PBEsol ΔSCF on r²SCAN+rVV10 geometries predicts that a surface Ir atom (bonded to 9 Ir, and to O of the adsorbate; level with the adsorbate-free surface's top heavy atom) beside intact adsorbed MeOH on bare Ir(111) (coverage 0.98 per nm²) has an E_B(Ir 4f7/2) (E_F = 0, calibrated to one experimental line) of 60.66 eV and an Ir 4f7/2 core-level shift with respect to the substrate line of -0.15 eV.